BeHg3TeS3 (space group Amm2) by DFT-HSE06 (remark: doubtful: it includes the strain energy of another functional's geometry) => energy relative to the composition-weighted average of BeHg<sub>3</sub>Te<sub>4</sub> and BeHg<sub>3</sub>S<sub>4</sub> in their Amm2 forms -13.30 meV per atom